| compound | symmetry | functional | result |
|---|---|---|---|
| hexagonal Sc₆NiAl₂ | #189 | DFT-r2SCAN | electrons per atom (filled shells, Sc 3d) 1.8; band centre from the Fermi level (filled shells, Sc 3d) -1.27 eV; electrons per atom (filled shells, Ni 3d) 8.8; band centre from the Fermi level (filled shells, Ni 3d) -2.24 eV; electrons per atom (filled shells, Al 3p) 2.8; band centre from the Fermi level (filled shells, Al 3p) -1.77 eV |
| tetragonal Fr₂SnAt₂Cl₂ | #139 | r2SCAN+rVV10 | hole mass (in the ab plane) 0.24 m_e |
| orthorhombic HoCoC₂ | #38 | DFT-r2SCAN | resistivity times mean free path along worst axis 32.9 ×10⁻¹⁶ Ω m² |
| tetragonal Zr₂Pd₂CuAgIn₂ | #115 | DFT-r2SCAN | states at the Fermi level per eV per atom of its element (Zr 4d) 0.82; states at the Fermi level per eV per atom of its element (Pd 4d) 0.16; states at the Fermi level per eV per atom of its element (Cu 3d) 0.12; states at the Fermi level per eV per atom of its element (Ag 4d) 0.080; states at the Fermi level per eV per atom of its element (In 5s) 0.013; states at the Fermi level per eV per atom of its element (In 5p) 0.25 |
| tetragonal LaNiPdSnSb | #129 | DFT-r2SCAN | field gradient Vzz (La) 4.24 ×10²¹ V/m²; field gradient's asymmetry (La) 0.00; quadrupole coupling size (La) 21.1 MHz; highest NQR line (La) 4.52 MHz; field gradient Vzz (Ni) -0.46 ×10²¹ V/m²; field gradient's asymmetry (Ni) 0.00 |
| monoclinic Cs₂Hg₃Cl₈ | #12 | r2SCAN+rVV10 | energy above hull 49 meV/atom; cohesive energy 2.40 eV/atom; density 4.36 g/cm³; formation energy with spin-orbit coupling -1.301 eV/atom |
| trigonal CsCu₃O₂ | #164 | DFT-r2SCAN | gap slope with pressure 57.5 meV/GPa; theoretical gap slope with log volume -1.15 eV; theoretical least direct gap slope with log volume -1.17 eV; hydrostatic bulk modulus 19.9 GPa |
| tetragonal SrPtBi | #109 | r2SCAN+rVV10 | unscreened plasma energy of free electrons 3.37 eV; least unscreened plasma energy over polarisations 3.08 eV; lowest plasmon 11.49 eV; plasmonic quality −ε1/ε2 at 633 nm 0.24; sunlight absorbed by an opaque piece 53 %; daylight through a 10 nm film 47 % |